crystal & space group & case & functional & remark & result \\
\hline
Ti$_3$Co$_3$Ge$_2$Si & P3 & - & PBE & - & density of states within about 0.4 eV of the Fermi level 0.753 states/eV per atom \\
Cd6SSe5 & Cm & neutral Cd vacancy (site 2 of 6), 24-atom cell & PBEsol+D3(BJ) & doubtful: the moment doesn't fit the electron count, so bands are partly filled on this k-mesh & net spin moment of the cell 1.458 μB; largest spin moment on one atom 0.319 μB \\
rock-salt MgSe & Fm-3m & neutral Mg interstitial, 32-atom cell, Se-rich & SevenNet-l3i5 (machine-learned potential) & - & defect formation energy 3.9 eV \\
Zr2Pt2Si3Ge & Pmm2 & - & LDA & - & mean distance from Ge to its 8 nearest neighbours 2.704 Å \\
ordered Sn$_{0.5}$Ge$_{0.5}$Se & R3m & (11$\bar{2}$0)-oriented surface, t$_{film}$ = 4.1 Å & optB88-vdW & - & ionization potential 5.1 eV \\
trigonal GeSb$_2$Te$_4$ & - & ultrathin sheet, 2-layer stack & LDA & - & ionization potential 4.0 eV \\
ordered Sb$_2$Se$_{0.5}$Te$_{2.5}$ & C2/m & - & r2SCAN+D3(BJ) & - & energy of formation -0.2 eV per atom \\
FeS (iron sulfide) & P4/nmm & neutral S vacancy, Fe-rich limit, 32-atom supercell & PBE+D3(BJ) & - & defect formation energy 3.0 eV \\